Relaxed structures from a DFT study of these cases:
- a 2-atom Ti cluster on bare β-Si3N4(0001)
- a single Ti adatom on bare β-Si3N4(0001)
- a 3-atom Ti cluster on bare β-Si3N4(0001)

They can include metastable forms and reference structures, such as a clean host or a free molecule. Learned potentials proposed many of the starting structures, and made any amorphous part.

A slab (H18N60Si45Ti3), relaxed in r2SCAN+rVV10 with the first 60 atoms held:
126
Lattice="13.1581 0 0 -6.5791 11.3953 0 0 0 25.8" pbc="T T F"
H 10.907 0.976 2
H 6.859 1.36 2
H 1.971 1.461 2
H 4.328 4.775 2
H 0.28 5.159 2
H 8.55 5.26 2
H -2.251 8.573 2
H 6.859 8.957 2
H 1.971 9.058 2
H 4.547 1.866 2.36
H -0.658 2.726 2.36
H 9.269 3.005 2.36
H -2.032 5.664 2.36
H 5.922 6.525 2.36
H 2.69 6.803 2.36
H 4.547 9.463 2.36
H -0.657 10.323 2.36
H -3.889 10.601 2.36
N 8.772 0 3.197
Si 10.487 0.212 3.197
Si 7.731 1.379 3.197
Si 1.52 2.207 3.197
N -0.204 2.392 3.197
N 4.609 2.426 3.197
N 8.752 2.779 3.197
N 2.193 3.798 3.197
Si 3.908 4.011 3.197
Si 1.152 5.177 3.197
Si 8.099 6.006 3.197
N -1.97 6.225 3.197
N 6.376 6.19 3.197
N 2.173 6.577 3.197
N -4.386 7.597 3.197
Si -2.672 7.809 3.197
Si 7.731 8.975 3.197
Si 1.52 9.804 3.197
N -0.204 9.989 3.197
N 4.609 10.023 3.197
N -4.406 10.375 3.197
N 4.386 0 4.649
N 10.985 1.02 4.649
N 1.97 1.372 4.649
N 6.782 1.406 4.649
Si 5.059 1.591 4.649
Si -1.152 2.42 4.649
Si 9.251 3.586 4.649
N -2.193 3.798 4.649
N 4.406 4.818 4.649
N 0.203 5.205 4.649
N 8.549 5.171 4.649
Si -1.52 5.39 4.649
Si 5.427 6.218 4.649
Si 2.672 7.384 4.649
N 4.386 7.597 4.649
N -2.173 8.617 4.649
N 1.97 8.969 4.649
N 6.782 9.003 4.649
Si 5.059 9.188 4.649
Si -1.152 10.017 4.649
Si -3.908 11.183 4.649
Si 3.799 3.995 6.022
Si 10.498 0.182 6.098
Si 7.744 1.396 6.102
Si 1.459 2.17 6.094
N -0.263 2.295 6.133
N 4.564 2.445 6.06
N 8.741 2.793 6.119
N 2.103 3.773 6.101
Si 1.119 5.193 6.115
Si 8.14 6.082 6.065
N -1.938 6.187 6.111
N 6.398 6.155 6.105
N 2.181 6.569 6.08
N -4.306 7.664 6.138
Si 7.767 9.01 6.076
Si 1.514 9.799 6.099
N 4.655 10 6.128
N -0.19 10.087 6.071
N -4.426 10.443 6.114
Si -2.568 7.801 6.166
N 2.185 11.391 6.168
N 4.171 4.928 7.373
N 8.663 5.269 7.424
Si 4.898 1.619 7.523
Si 2.776 7.355 7.518
N 2.019 8.926 7.515
N 6.861 8.859 7.532
Si -1.122 10.13 7.546
N 4.341 0.032 7.608
N 10.833 0.992 7.61
N 2.051 1.457 7.59
N 6.734 1.518 7.562
Si 9.241 3.668 7.562
N 10.942 3.711 7.607
N 0.18 5.154 7.587
Si -1.565 5.297 7.588
Si 5.438 6.096 7.559
N 4.491 7.544 7.647
N -1.888 8.598 7.587
Si 5.165 9.158 7.647
Si -1.188 2.323 7.667
Si -3.972 11.176 7.666
Si 1.341 2.429 8.82
Si -5.113 8.871 8.791
Si 3.836 11.264 8.83
N 4.708 2.638 8.902
N -2.07 6.171 8.926
N 2.176 6.576 8.917
N -0.034 10.372 8.861
N -0.247 2.321 9.041
Ti 6.724 2.872 8.995
Si 1.149 5.211 9.039
N 4.717 9.944 9.047
N -4.386 10.295 9.004
N 8.437 3.441 9.092
Ti 4.122 4.339 9.106
N 6.058 5.281 9.05
Si -1.395 7.748 9.076
Si 1.487 9.534 9.054
Si 7.261 0.515 9.228
Ti 8.003 5.529 9.177
N 2.132 3.831 9.368
N 8.464 7.401 9.444
N 2.244 11.146 9.394
Si 0.896 7.411 9.924
Si -3.17 6.752 10.265

A slab (H18N60Si45Ti3), relaxed in PBEsol with the first 60 atoms held:
126
Lattice="13.1581 0 0 -6.5791 11.3953 0 0 0 25.8" pbc="T T F"
H 10.907 0.976 2
H 6.859 1.36 2
H 1.971 1.461 2
H 4.328 4.775 2
H 0.28 5.159 2
H 8.55 5.26 2
H -2.251 8.573 2
H 6.859 8.957 2
H 1.971 9.058 2
H 4.547 1.866 2.36
H -0.658 2.726 2.36
H 9.269 3.005 2.36
H -2.032 5.664 2.36
H 5.922 6.525 2.36
H 2.69 6.803 2.36
H 4.547 9.463 2.36
H -0.657 10.323 2.36
H -3.889 10.601 2.36
N 8.772 0 3.197
Si 10.487 0.212 3.197
Si 7.731 1.379 3.197
Si 1.52 2.207 3.197
N -0.204 2.392 3.197
N 4.609 2.426 3.197
N 8.752 2.779 3.197
N 2.193 3.798 3.197
Si 3.908 4.011 3.197
Si 1.152 5.177 3.197
Si 8.099 6.006 3.197
N -1.97 6.225 3.197
N 6.376 6.19 3.197
N 2.173 6.577 3.197
N -4.386 7.597 3.197
Si -2.672 7.809 3.197
Si 7.731 8.975 3.197
Si 1.52 9.804 3.197
N -0.204 9.989 3.197
N 4.609 10.023 3.197
N -4.406 10.375 3.197
N 4.386 0 4.649
N 10.985 1.02 4.649
N 1.97 1.372 4.649
N 6.782 1.406 4.649
Si 5.059 1.591 4.649
Si -1.152 2.42 4.649
Si 9.251 3.586 4.649
N -2.193 3.798 4.649
N 4.406 4.818 4.649
N 0.203 5.205 4.649
N 8.549 5.171 4.649
Si -1.52 5.39 4.649
Si 5.427 6.218 4.649
Si 2.672 7.384 4.649
N 4.386 7.597 4.649
N -2.173 8.617 4.649
N 1.97 8.969 4.649
N 6.782 9.003 4.649
Si 5.059 9.188 4.649
Si -1.152 10.017 4.649
Si -3.908 11.183 4.649
Si 3.794 4.002 6.028
Si 10.501 0.187 6.107
Si 7.736 1.391 6.108
Si 1.463 2.165 6.102
N -0.263 2.289 6.14
N 4.558 2.449 6.061
N 8.74 2.79 6.123
N 2.098 3.773 6.112
Si 1.111 5.193 6.126
N 6.402 6.149 6.108
Si 8.147 6.082 6.07
N -1.94 6.188 6.118
N 2.18 6.567 6.086
Si 7.761 9.01 6.084
Si 1.521 9.795 6.11
N 4.655 10 6.136
N -0.187 10.09 6.077
N -4.43 10.445 6.12
N -4.305 7.668 6.15
Si -2.565 7.807 6.174
N 2.187 11.392 6.183
N 4.161 4.937 7.386
N 8.674 5.272 7.437
Si 4.88 1.623 7.532
Si 2.78 7.344 7.533
N 2.028 8.924 7.53
N 6.855 8.851 7.543
N 4.34 0.027 7.621
N 10.834 1 7.622
N 2.068 1.455 7.601
N 6.722 1.534 7.565
Si 9.238 3.658 7.572
N 10.942 3.709 7.622
N 0.176 5.153 7.602
Si -1.572 5.302 7.603
Si 5.451 6.092 7.571
N -1.89 8.598 7.599
Si -1.113 10.13 7.558
Si -1.177 2.327 7.679
N 4.498 7.539 7.665
Si 5.156 9.161 7.66
Si -3.972 11.162 7.679
Si 1.355 2.441 8.826
Si -5.101 8.848 8.794
Si 3.824 11.267 8.84
N 4.698 2.649 8.915
N 2.176 6.576 8.943
N -0.036 10.373 8.886
Ti 6.703 2.897 8.97
N -2.066 6.169 8.957
N -4.378 10.281 9.027
N -0.239 2.337 9.065
N 8.425 3.451 9.112
Ti 4.126 4.353 9.121
Si 1.138 5.206 9.065
N 6.071 5.25 9.057
Si -1.394 7.761 9.1
Si 1.497 9.542 9.076
N 4.701 9.936 9.073
Ti 8.011 5.508 9.189
Si 7.242 0.537 9.265
N 2.152 3.837 9.396
N 2.236 11.164 9.432
N 8.456 7.377 9.474
Si 0.893 7.417 9.939
Si -3.168 6.743 10.301

A slab (H18N60Si45Ti3), relaxed in rev-vdW-DF2 with the first 60 atoms held:
126
Lattice="13.1581 0 0 -6.5791 11.3953 0 0 0 25.8" pbc="T T F"
H 10.907 0.976 2
H 6.859 1.36 2
H 1.971 1.461 2
H 4.328 4.775 2
H 0.28 5.159 2
H 8.55 5.26 2
H -2.251 8.573 2
H 6.859 8.957 2
H 1.971 9.058 2
H 4.547 1.866 2.36
H -0.658 2.726 2.36
H 9.269 3.005 2.36
H -2.032 5.664 2.36
H 5.922 6.525 2.36
H 2.69 6.803 2.36
H 4.547 9.463 2.36
H -0.657 10.323 2.36
H -3.889 10.601 2.36
N 8.772 0 3.197
Si 10.487 0.212 3.197
Si 7.731 1.379 3.197
Si 1.52 2.207 3.197
N -0.204 2.392 3.197
N 4.609 2.426 3.197
N 8.752 2.779 3.197
N 2.193 3.798 3.197
Si 3.908 4.011 3.197
Si 1.152 5.177 3.197
Si 8.099 6.006 3.197
N -1.97 6.225 3.197
N 6.376 6.19 3.197
N 2.173 6.577 3.197
N -4.386 7.597 3.197
Si -2.672 7.809 3.197
Si 7.731 8.975 3.197
Si 1.52 9.804 3.197
N -0.204 9.989 3.197
N 4.609 10.023 3.197
N -4.406 10.375 3.197
N 4.386 0 4.649
N 10.985 1.02 4.649
N 1.97 1.372 4.649
N 6.782 1.406 4.649
Si 5.059 1.591 4.649
Si -1.152 2.42 4.649
Si 9.251 3.586 4.649
N -2.193 3.798 4.649
N 4.406 4.818 4.649
N 0.203 5.205 4.649
N 8.549 5.171 4.649
Si -1.52 5.39 4.649
Si 5.427 6.218 4.649
Si 2.672 7.384 4.649
N 4.386 7.597 4.649
N -2.173 8.617 4.649
N 1.97 8.969 4.649
N 6.782 9.003 4.649
Si 5.059 9.188 4.649
Si -1.152 10.017 4.649
Si -3.908 11.183 4.649
Si 3.797 4.003 6.034
Si 10.499 0.185 6.114
Si 7.735 1.396 6.116
Si 1.462 2.166 6.108
N -0.265 2.29 6.147
N 4.555 2.446 6.066
N 8.744 2.791 6.127
N 2.099 3.775 6.114
Si 1.11 5.195 6.13
N 6.4 6.147 6.114
Si 8.147 6.078 6.077
N -1.937 6.186 6.125
N 2.181 6.569 6.092
Si 7.764 9.009 6.09
Si 1.518 9.793 6.115
N 4.658 9.998 6.142
N -0.19 10.089 6.083
N -4.426 10.444 6.127
N -4.303 7.664 6.152
Si -2.561 7.806 6.181
N 2.183 11.392 6.188
N 4.165 4.929 7.401
N 8.671 5.27 7.449
Si 4.886 1.628 7.542
Si 2.777 7.342 7.546
N 2.025 8.923 7.542
N 4.342 0.03 7.629
N 10.83 0.994 7.635
N 2.056 1.455 7.612
N 6.719 1.558 7.571
Si 9.239 3.655 7.582
N 10.944 3.71 7.629
N 0.178 5.157 7.613
Si -1.572 5.305 7.619
Si 5.45 6.091 7.582
N -1.884 8.596 7.616
N 6.864 8.851 7.557
Si -1.112 10.132 7.571
Si -1.182 2.322 7.69
N 4.497 7.54 7.673
Si 5.165 9.16 7.671
Si -3.973 11.168 7.69
Si -5.111 8.861 8.832
Si 1.346 2.415 8.863
N 4.692 2.639 8.94
N -0.025 10.376 8.898
Si 3.845 11.275 8.879
Ti 6.712 2.885 9.006
N -2.063 6.169 8.98
N 2.182 6.569 8.963
N -4.378 10.294 9.047
N -0.252 2.323 9.085
N 8.44 3.439 9.13
Ti 4.121 4.349 9.149
Si 1.139 5.202 9.078
N 6.072 5.261 9.079
Si -1.389 7.76 9.126
Si 1.505 9.532 9.094
N 4.715 9.934 9.09
Ti 8.017 5.516 9.214
Si 7.255 0.524 9.331
N 2.138 3.825 9.415
N 8.463 7.389 9.504
N 2.251 11.154 9.464
Si 0.91 7.416 9.994
Si -3.16 6.746 10.349
